PbSn3S4 in R-3m (P = 3 GPa) was studied in LDA, where its volume equals 22.7 Å³ per atom.